amorphous Si3N4 with 4.3 NH2 and 4.3 NH per nm², reaction N-H* + BuCHCH2 → N-(BuCHCH2·H)* (BuCHCH2 = 1-hexene), 1.16 nm² cell, gas at 10 Pa by transition-state theory on ωB97M-V//r2SCAN+rVV10 (remark: r2SCAN+rVV10 missed its lab check on sticking probabilities; its edge-sharing tetrahedra may be unusually reactive; one patch of a glass that a learned potential made; the slab has a lower form) => log10 of the net rate per site in s⁻¹, ignoring competing reactions (150 °C) -22.3, log10 of the net rate per site in s⁻¹, ignoring competing reactions (250 °C) -18.4, log10 of the net rate per site in s⁻¹, ignoring competing reactions (350 °C) -15.8, log10 of the net rate per site in s⁻¹, ignoring competing reactions (450 °C) -13.9
pristine (100) surface of TiN, reaction HfCl4 → HfCl3* + Cl* at a full inhibitor layer of aniline (bound by aniline → C6H6N* + ½ H2; 4.5 per nm²), less one molecule per cell,, 1.78 nm² cell, gas at 10 Pa by transition-state theory on rev-vdW-DF2//r2SCAN+rVV10 (remark: not checked against measurements; from a constrained structure, not a true saddle; the top may be a constrained point on the way into the layer; with estimated vibrations) => log10 of the net rate per site in s⁻¹, ignoring competing reactions (150 °C) -0.8, log10 of the net rate per site in s⁻¹, ignoring competing reactions (250 °C) -0.6, log10 of the net rate per site in s⁻¹, ignoring competing reactions (350 °C) -0.4
amorphous SiO$_2$ with a methylated surface, used as a model of SiOCH, having 2.8 Si-CH$_3$ and 1.4 OH per square nanometer, reaction Mo(C6H6)2 → Mo(C6H6)* + C6H6, 1.45 nm² cell, gas at 10 Pa by transition-state theory on ωB97M-V//r2SCAN+rVV10 (remark: r2SCAN+rVV10 missed its lab check on sticking probabilities; a lower path may exist; a structure isn't fully relaxed; an upper limit; from a constrained structure, not a true saddle; one patch of a glass that a learned potential made; the slab may have a lower form; with estimated vibrations) => log10 of the net rate per site in s⁻¹, ignoring competing reactions (150 °C) -20.5, log10 of the net rate per site in s⁻¹, ignoring competing reactions (250 °C) -16.0, log10 of the net rate per site in s⁻¹, ignoring competing reactions (350 °C) -13.0, log10 of the net rate per site in s⁻¹, ignoring competing reactions (450 °C) -10.8
bare Mo(110), reaction [C2H5O]* + HfCl4 → Cl* + [C2H5O]HfCl3 at a full inhibitor layer of ethanol (bound by EtOH → C2H5O* + ½ H2; 5.9 per nm²), less one molecule per cell,, 1.54 nm² cell, gas at 10 Pa by transition-state theory on r2SCAN+rVV10 (remark: not checked against measurements; from a constrained structure, not a true saddle; its electronic state is in doubt; the reference layer relaxed to a lower form; the top may be a constrained point on the way into the layer; with estimated vibrations) => log10 of the net rate per site in s⁻¹, ignoring competing reactions (150 °C) -2.2, log10 of the net rate per site in s⁻¹, ignoring competing reactions (250 °C) -1.8, log10 of the net rate per site in s⁻¹, ignoring competing reactions (350 °C) -1.4
clean Ru(0001), reaction Ti(NMe2)4 → Ti(NMe2)3* + NMe2* (Ti(NMe2)4 = tetrakis(dimethylamido)titanium) at a full inhibitor layer of aniline (bound by aniline → C6H6N* + ½ H2; 1.9 per nm²), 1.57 nm² cell, gas at 10 Pa by transition-state theory on r2SCAN+rVV10 (remark: not checked against measurements; from a constrained structure, not a true saddle; the product can fall back, so it assumes a further step that takes 1 s; with estimated vibrations) => log10 of the net rate per site in s⁻¹, ignoring competing reactions (150 °C) -11.1, log10 of the net rate per site in s⁻¹, ignoring competing reactions (250 °C) -12.9, log10 of the net rate per site in s⁻¹, ignoring competing reactions (350 °C) -14.0
bare Cu(111), reaction HfCl4 → HfCl3* + Cl* at a full inhibitor layer of hexanethiol (bound by HexSH → C6H13S* + ½ H2; 6.1 per nm²), 1.48 nm² cell, gas at 10 Pa by transition-state theory on optB88-vdW//r2SCAN+rVV10 (remark: not checked against measurements; a product has no bond to the surface, and might desorb; an inhibitor lifts off the surface, over an unknown barrier; from a constrained structure, not a true saddle; includes a rearrangement of the surface; the inhibitors move aside, over an unknown barrier; the product can fall back, so it assumes a further step that takes 1 s; the top may be a constrained point on the way into the layer; with estimated vibrations) => log10 of the net rate per site in s⁻¹, ignoring competing reactions (150 °C) -19.3, log10 of the net rate per site in s⁻¹, ignoring competing reactions (250 °C) -17.7, log10 of the net rate per site in s⁻¹, ignoring competing reactions (350 °C) -16.7
amorphous Al$_2$O$_3$ with 7.2×10¹⁴ OH/cm², reaction Ru(C6H6)(chd) → Ru(C6H6)* + chd (with further changes of bonds; Ru(C6H6)(chd) = (benzene)(1,3-cyclohexadiene)ruthenium), 1.11 nm² cell, gas at 10 Pa by transition-state theory on ωB97M-V//r2SCAN+rVV10 (remark: r2SCAN+rVV10 missed its lab check on sticking probabilities; a lower path may exist; crowded by its periodic images; includes a surface proton's move; one patch of a glass that a learned potential made; other bonds change too; the slab has a lower form; with estimated vibrations) => log10 of the net rate per site in s⁻¹, ignoring competing reactions (150 °C) -19.1, log10 of the net rate per site in s⁻¹, ignoring competing reactions (250 °C) -15.9, log10 of the net rate per site in s⁻¹, ignoring competing reactions (350 °C) -13.7, log10 of the net rate per site in s⁻¹, ignoring competing reactions (450 °C) -12.2
amorphous HfO$_2$ with 6.7×10¹⁴ OH/cm², reaction O-H* + Hf(OtBu)4 → O-Hf(OtBu)3* + tBuOH (Hf(OtBu)4 = tetrakis(tert-butoxo)hafnium) at a full inhibitor layer of (dimethylamino)trimethylsilane (bound by SiMe3(NMe2) + H* → SiC3H9* + C2H7N; 2.5 per nm²), 1.19 nm² cell, gas at 10 Pa by transition-state theory on r2SCAN+rVV10 (remark: not checked against measurements; a surface atom is drawn up, over an unknown barrier; crowded by its periodic images; from a constrained structure, not a true saddle; one patch of a glass that a learned potential made; the top may be a constrained point on the way into the layer; with estimated vibrations) => log10 of the net rate per site in s⁻¹, ignoring competing reactions (150 °C) -13.8, log10 of the net rate per site in s⁻¹, ignoring competing reactions (250 °C) -12.7, log10 of the net rate per site in s⁻¹, ignoring competing reactions (350 °C) -12.0
bare W(110), reaction MoCl5 → MoCl4* + Cl* at a full inhibitor layer of trimethoxy(phenyl)silane (bound by SiPh(OMe)3 → SiC9H13O3* + ½ H2; 1.3 per nm²), less one molecule per cell,, 1.48 nm² cell, gas at 10 Pa by transition-state theory on optB88-vdW//r2SCAN+rVV10 (remark: not checked against measurements; an unconfirmed saddle; other bonds change too; the product can fall back, so it assumes a further step that takes 1 s; with estimated vibrations) => log10 of the net rate per site in s⁻¹, ignoring competing reactions (250 °C) -0.2, log10 of the net rate per site in s⁻¹, ignoring competing reactions (400 °C) 0.0, log10 of the net rate per site in s⁻¹, ignoring competing reactions (550 °C) 0.2
amorphous Ta$_2$O$_5$ with 4.7×10¹⁴ OH/cm², reaction O-H* + Ru(EtCp)(NC4H4) → O-Ru(NC4H4)* + EtCpH (Ru(EtCp)(NC4H4) = (ethylcyclopentadienyl)(pyrrolyl)ruthenium), 1.27 nm² cell, gas at 10 Pa by transition-state theory on r2SCAN+rVV10 (remark: this method missed its lab check on sticking probabilities; one patch of a glass that a learned potential made; the product can fall back, so it assumes a further step that takes 1 s; the slab has a lower form; with estimated vibrations) => log10 of the net rate per site in s⁻¹, ignoring competing reactions (150 °C) -17.4, log10 of the net rate per site in s⁻¹, ignoring competing reactions (250 °C) -11.5, log10 of the net rate per site in s⁻¹, ignoring competing reactions (350 °C) -7.1, log10 of the net rate per site in s⁻¹, ignoring competing reactions (450 °C) -5.5